DFT results

Fe₂Pd₈Ir (space group C2/m) / r²SCAN / electronic density of states near the Fermi level (within about 0.4 eV): 0.848 states/eV per atom / degree of spin polarisation around E_F: -29.54 % / maximum local spin moment: 3.470 Bohr magnetons
Mo12IrRh3 (space group Fm-3) / PBEsol / electronic density of states near the Fermi level (within about 0.4 eV): 1.127 states/eV per atom
rock-salt lanthanum monobismuthide / LDA / electronic density of states near the Fermi level (within about 0.4 eV): 0.225 states/eV per atom
Mg₆Zn₄CdSi (space group Cmmm) / PBEsol (remark: doubtful) / electronic density of states near the Fermi level (within about 0.4 eV): 0.318 states/eV per atom
FeGa2Al6 (space group P-62m), spins 120° spiral / LDA / electronic density of states near the Fermi level (within about 0.4 eV): 0.354 states/eV per atom / maximum local spin moment: 0.362 Bohr magnetons
Ru₅Ni₂Si₄ (space group P3m1), on the lattice of Ru5Ni2Ge4 / r²SCAN / electronic density of states near the Fermi level (within about 0.4 eV): 0.566 states/eV per atom / degree of spin polarisation around E_F: -6.69 % / maximum local spin moment: 1.029 Bohr magnetons
W₂FePt₉ (space group P4/mmm) / HSE12 / electronic density of states near the Fermi level (within about 0.4 eV): 0.449 states/eV per atom / degree of spin polarisation around E_F: -78.00 % / maximum local spin moment: 3.804 Bohr magnetons
LiZrCoPb (space group P4/nmm) / HSE06 / electronic density of states near the Fermi level (within about 0.4 eV): 0.374 states/eV per atom
Fe6Cu3PdNi2 (space group P4/mmm), -0.75% biaxial strain in the (001) plane / r²SCAN / electronic density of states near the Fermi level (within about 0.4 eV): 0.616 states/eV per atom / degree of spin polarisation around E_F: -55.92 % / maximum local spin moment: 3.033 Bohr magnetons / E_strained − E_unstrained: 1.082 meV/atom / mean in-plane stress σ_∥ (positive = tensile): -1.824 GPa
Mo₄Mn₅CrFe₂ (space group C2/m) / PBEsol / electronic density of states near the Fermi level (within about 0.4 eV): 1.238 states/eV per atom / G_VRH: 137.9 GPa / Young's modulus (Voigt–Reuss–Hill average): 359.5 GPa / Poisson's ratio (Hill): 0.303 / polycrystalline longitudinal sound velocity: 7.167 km/s / polycrystalline transverse sound velocity: 3.808 km/s
TaNb₂Ni₂Al₇ (space group Cm), +1.5% uniaxial strain along [010] / BEEF-vdW / electronic density of states near the Fermi level (within about 0.4 eV): 0.634 states/eV per atom / E_strained − E_unstrained: 2.434 meV/atom / longitudinal stress in uniaxial tension (+) or compression (−): 3.511 GPa
Ta₂VFe₃ (space group P6₃/mmc) / MS-PBEl (remark: doubtful) / electronic density of states near the Fermi level (within about 0.4 eV): 1.009 states/eV per atom / degree of spin polarisation around E_F: -3.76 % / maximum local spin moment: 1.692 Bohr magnetons